First-principles data

With PET-OMAD-S (machine-learned potential), we obtain for Mo1 Nb1 P3 Ta1 (space group P6̄) a K_0 of 196 GPa.
Calculations on Li2 Mg1 Pb1 (space group P6₃/mmc) with HSE yield a computed energy gap of 0.0 eV.
Calculations on HfNbO4 (space group C2/m) with MACE-MPA-0 (machine-learned potential) yield an average volume per atom of 14 Å³/atom.
With GGA-PBEsol, we obtain for Al2 Ga3 In1 Sb6 (space group Cm) (-0.8% uniaxial strain along [010]) an average volume per atom of 30 Å³/atom.